Simulation summary

Compound	Symmetry	Theory	Remark	Result
SnAg2STeSe	Cc, monoclinic	r2SCAN meta-GGA	doubtful: the gap is so narrow that the bands may be inverted	CBM effective mass 0.07 m_0
Al$_{3}$P$_{2}$N	P-4m2	HSE06 hybrid DFT	-	mean atomic volume 16.4 Å3/atom
Ba$_{2}$Cd$_{2}$O$_{2}$SeTe	P3m1	SOGGA	-	direction-averaged hole mass m$_{h}$ (harmonic mean) 0.334 m_0
CdZn3O4	P-4m2	RPA@r²SCAN	-	formation energy from the elements -1.57 eV atom⁻¹